Computed values

Crystal, Space group, Theory, Result
ordered BaSi0.75Ge0.25O3, P1, GGA-PBEsol, mean distance from Si to its 4 nearest neighbours 1.642 Å
Si2GeN4, P21/m, GGA-PBE, mean distance from Si to its 4 nearest neighbours 1.752 Å; mean distance from Ge to its 4 nearest neighbours 1.846 Å